Simulation summary

A dilute Cu impurity in MnP-type IrSi was studied in r2SCAN, where its solution energy of Cu relative to its pure element equals 0.00 eV, its solution energy of Cu at the solubility limit equals 0.00 eV, its Cu solute misfit volume ΔV equals -0.9 Å3 and its binding energy of the copper–vacancy complex equals -0.35 eV.
Within r2SCAN, Ti$_{7}$WN$_{8}$ (Fm$\bar{3}$m) is found to have a formation energy per atom of -1.71 eV per atom.
Within r2SCAN+rVV10, Cu$_{3}$Hg$_{2}$Ga$_{3}$Te$_{8}$ (P$\bar{4}$) is found to have an elastic shear modulus of 23 GPa and a Young's modulus (Y) of 59 GPa.
Within r2SCAN, the (110) surface plane of Zr$_{3}$InC (Pm$\bar{3}$m) is found to have a surface formation energy of 2.07 J m⁻².
Li$_{2}$In$_{2}$GeSe$_{6}$ (Cc) was studied in r2SCAN+rVV10, where its mass per unit volume equals 4.63 g/cm^3, its signed distance to the hull of all other phases (positive above) equals 5 meV atom⁻¹ and its cohesive energy (E$_{coh}$) equals 3.44 eV per atom. As measured, Li2In2GeSe6 (Cc) has a density of 4.642 g/cm³ (monoclinic, X-ray density).
The (11$\bar{2}$3) surface plane of Zr$_{2}$Be$_{17}$ (R$\bar{3}$m) was studied in r2SCAN+rVV10, where its surface formation energy equals 2.94 J m⁻².
Within an optimally tuned hybrid (PBE-based), Ca$_{2}$SnO$_{4}$ (Pbam) is found to have a tuned short-range Fock exchange fraction α of 25.1 % and a spread Ω of the Wannier function used in the optimal tuning of 1.05 Å².
Within r2SCAN+rVV10, GaSnTe (R$\bar{3}$m) is found to have a formation energy per atom of -0.20 eV per atom.
Within r2SCAN+rVV10, Sr2RhCu (R3m) is found to have a mass per unit volume of 4.64 g/cm^3, a signed distance to the hull of all other phases (positive above) of -19 meV atom⁻¹, a cohesive energy (E$_{coh}$) of 3.64 eV per atom and an electronic DOS g(E$_{F}$) of 0.59 per eV per atom.
Al$_{2}$IrO$_{6}$ (P4$_{2}$/mnm) (element: Ir) was studied in r2SCAN, with a core hole, where its mean Ir 4f7/2 BE (with core hole) equals 62.10 eV and its largest Ir 4f7/2 core-level shift between any two sites equals 0.00 eV.
Within AMSET (on r2SCAN's bands), CsSnSbTe$_{3}$ (P2$_{1}$/m) (light: sun, lifetime: 1, gap: G0W0, bands: semilocal) is found to have an electron mobility in the cell of 31.0 cm²/(V s) and a μ$_{h}$ in the photovoltaic cell of 14.1 cm²/(V s).
Y2Pt7Al12 (P-6) was studied in RPBE (remark: +2.70 eV on another face), where its E$_{ad}$ of C using RPBE equals 2.225 eV.